First-principles data

We ran HSE12s+SOC on the (010) surface of LaCoC (P21/c) (12.5 Å film) and found that its density of states within about 0.2 eV of the Fermi level is 0.203 states/eV per atom.
We ran DFT-PBEsol on a LaRhNiSnAs(101) slab (P4/nmm) (11.9 Å thick film) and found that its density of states within about 0.2 eV of the Fermi level is 0.667 states/eV per atom.
We ran PBEsol+SOC on the (110) surface of Mg3Pr (Fm-3m) (5.2 Å film) (remark: doubtful) and found that its density of states within about 0.2 eV of the Fermi level is 2.354 states/eV per atom.
When the (101) surface of HfMoN (P4/nmm) (8.8 Å film) is calculated with DFT-r2SCAN, the density of states within about 0.2 eV of the Fermi level is 0.594 states/eV per atom.